Calculated properties

| formula | case | functional | remark | result |
|---|---|---|---|---|
| α-cristobalite SiO2(101) with 4.9 single silanols per nm² | band of the antisymmetric Hf-O stretch of O bonded to C and Hf (one mode per cell) at the reacting site after the step O-Hf(OMe)3* → O-HfH(OMe)2* + H2C=O (earlier: Hf(OMe)4 monomer binds at O-H and loses OMe as MeOH), 1.6 nm² cell | rev-vdW-DF2 | the product may have lower forms | mean bond length ⟨r⟩ of the stretching bonds 2.012 Å |
| hydroxylated m-HfO2(-111) with 2.3 terminal and 2.3 bridging OH groups per nm² | band of the antisymmetric C-H stretch of CH3 bonded to Al and Hf (one mode per cell) at the reacting site after the step O-H* + AlMe3 → O-AlMe2* + CH4, slab model with a cell area of 1.3 nm² | DFT (PBEsol) | the product may have lower forms | mean bond length ⟨r⟩ of the stretching bonds 1.102 Å |
| a-InGaZnO4 (6.9 OH/nm²) | band of the Ga-O stretch of OH bonded to Ga (mixed with the Al-C stretch of CH3 bonded to Al; the higher in wavenumber of 2 such; 2 modes per cell) at the reacting site after the step O-H* + O-AlMe2* → (O)2AlMe* + CH4 (earlier: AlMe3 monomer binds at O-H and loses Me as CH4), slab model with a cell area of 1.2 nm² | rev-vdW-DF2 | one small patch, and a learned potential made the glass; the product may have lower forms | mean bond length ⟨r⟩ of the stretching bonds 1.796 Å |
| β-Si3N4(0001) with 6.0 NH2 and 6.0 NH per nm² | band of the C-C stretch of CH2 bonded to two C (mixed with the bend of CH bonded to two C and Ru; C-C stretch of CH bonded to two C and Ru; one mode per cell) at the reacting site after the step Ru(chd)(CO)3 → Ru(chd)(CO)2* + CO (chd = 1,3-cyclohexadiene), 1.5 nm² cell | DFT (PBEsol) | the product may have lower forms | mean bond length ⟨r⟩ of the stretching bonds 1.510 Å |
| Ru(0001) (clean) | band of the N-C stretch of CH3 bonded to N (mixed with the N-C stretch of CH2 bonded to N and Ru; one mode per cell) at the reacting site after the step NMe2* → MeN=CH2* + H* (earlier: NMe2 is adsorbed alone), slab model with a cell area of 1.0 nm² | r²SCAN+rVV10 | the product may have lower forms | mean bond length ⟨r⟩ of the stretching bonds 1.461 Å; bond-parallel Cartesian force constant k∥ between the two bonded atoms 18.2 eV/Å²; assigned motion's contribution to the vibrational band 64 % |
| otherwise H-covered Si(001)-2×1 | band of the antisymmetric Ge-H stretch of GeH2 bonded to two Ge (one mode per cell) at the reacting site after the step Ge2H6(g) → Ge2H5* + H* (at the two atoms of one dimer (bare Ge and bare Ge)), 2.4 nm² cell | rev-vdW-DF2 | the product may have lower forms | mean bond length ⟨r⟩ of the stretching bonds 1.546 Å |
| hydroxylated α-Al2O3(0001) with a bridging OH density of 15.3 nm⁻² | band of the O-H stretch of weakly hydrogen-bonded OH bonded to two Al (the lower in wavenumber of 2 such; one mode per cell) at the reacting site before the step O-SiMe3* + Al2Me6 → O-Al2Me5* + SiMe4 (earlier: SiMe3(NMe2) binds at O-H and loses NMe2 as HNMe2), slab model with a cell area of 1.4 nm² | r²SCAN+rVV10 | - | mean bond length ⟨r⟩ of the stretching bonds 0.957 Å; bond-parallel Cartesian force constant k∥ between the two bonded atoms 50.4 eV/Å²; H···C hydrogen bond distance 2.28 Å |
| Mo(110) (clean) | band of the antisymmetric C-H stretch of CH3 bonded to three Mo (the higher in wavenumber of 2 such; one mode per cell) at the reacting site after the step AlMe3 → AlMe2* + Me*, slab model with a cell area of 1.1 nm² | DFT (PBEsol) | the product may have lower forms | mean bond length ⟨r⟩ of the stretching bonds 1.130 Å |